First-principles data

1. GaAl2PAs2 [P3m1], +2.4% biaxial strain in the (0001) plane, other dimensions held: HSE06 theoretical lowest direct bandgap 1.926 eV, E_strained − E_unstrained 14.93 meV/atom, average in-plane normal stress (+ tensile, − compressive) 4.340 GPa
2. BaCo2O6 [P-31m]: mBEEF theoretical E_g 0.00 eV
3. LuCo2Ge2 [I4/mmm], uniaxial strain ∥ [001]: +3%: PBEsol lowest optical-branch frequency at the BZ center (negative for an imaginary mode) 101.3 cm-1
4. Ni4CuAgAl6 [C2/m], on the lattice of Ti4CuAgAl6: SOGGA electronic DOS in a window of about ±0.4 eV centered on the Fermi energy 0.457 states/eV per atom